We ran GGA-PBEsol on CHfO6Si (P1, No. 1) and found that its hole mass (harmonic mean over directions) is 2.780 m_e.
We ran GGA-PBEsol on HfNi2Si2 (I4/mmm, No. 139) and found that its density of states within about 0.2 eV of the Fermi level is 0.515 states/eV per atom.
We ran GGA-PBEsol on AuZn3 (Pm-3m, No. 221) and found that its lowest optical phonon at the zone centre (negative if imaginary) is 79.91 cm⁻¹.
When Sr2HfTiO6 (I4/m) (+1.5% biaxial strain in the (001) plane) is calculated with MACE-MPA-0 (machine-learned potential), the energy relative to the unstrained cell is 5.202 meV/atom and the mean in-plane stress, positive in tension is 4.166 GPa.
We ran PET-OMAD-S (machine-learned potential) on Ag2GaInTe4 (Ama2, No. 40) (+2% (001) biaxial strain) and found that its volume is 32.2 Å³/atom.
When BaO2Sn (P4mm, No. 99) is calculated with LDA, the lowest optical phonon at the zone centre (negative if imaginary) is 126.4 cm⁻¹.
When HfN4O4SnW2 (Cm, No. 8) is calculated with GGA-PBEsol, the formation energy is -1.37 eV/atom.
When delta′-NbN (P63/mmc) is calculated with revPBE, the density of states within about 0.2 eV of the Fermi level is 0.198 states/eV per atom.
We ran SevenNet-l3i5 (machine-learned potential) on CsLaTe6Ti2 (P-6m2, No. 187) (remark: without LO-TO splitting) and found that its highest zone-center phonon frequency is 233 cm-1.
We ran LDA on Bi5Sb3 (R3m) and found that its lowest optical phonon at the zone centre (negative if imaginary) is 25.97 cm⁻¹.
We ran SevenNet-0 (machine-learned potential) on Zr3HfO8 (P-4m2) and found that its volume is 11.6 Å³/atom.
When CsNaF2 (R-3m) (+0.5% biaxial strain in the (0001) plane) is calculated with PET-OMAD-S+D3(BJ) (machine-learned potential), the energy relative to the unstrained cell is 0.186 meV/atom and the mean in-plane stress, positive in tension is 0.322 GPa.
When CsS6Te2 (R-3m, No. 166) is calculated with GGA-PBEsol, the density is 3.616 g/cm³, the mean distance to the nearest neighbour is 2.658 Å, the lattice constant a is 9.098 Å, the lattice constant c is 22.31 Å and the mean distance from the S site to its 2 nearest neighbours is 2.527 Å.
We ran SevenNet-0+D3(BJ) (machine-learned potential) on O4SiSn (P2, No. 3) and found that its formation energy is -2.12 eV/atom.
When an atomically thin sheet of In2Sb2Se3Te3 (lattice parameters set to Bi2Sb2Se3Te3 values) is calculated with GGA-PBEsol, the mean distance to the nearest neighbour is 2.850 Å, the height between the outermost atoms is 6.771 Å and the mean distance from the In site to its 6 nearest neighbours is 2.901 Å.
When Bi2O6SrTi (P4/mmm, No. 123) is calculated with LDA, the density of states within about 0.2 eV of the Fermi level is 0.837 states/eV per atom, the spin polarisation near the Fermi level is 82.09 % and the largest spin moment on one atom is 1.721 μB.